Sc2VAsO8 (I-4), +2% uniaxial strain along [001], other dimensions held / LDA (remark: doubtful) / hole mass (harmonic mean over directions) 2.580 m_e
Li₂HgGeS₂Se₂ (Fmm2), -1% biaxial strain in the (001) plane / PBEsol (remark: doubtful) / hole mass (harmonic mean over directions) 0.993 m_e
YIn2AlN4 (I4/mmm) / r2SCAN / hole mass (harmonic mean over directions) 0.537 m_e
Ca₂OF₂ (P3̄m1) / HSE06 (remark: doubtful) / hole mass (harmonic mean over directions) 2.375 m_e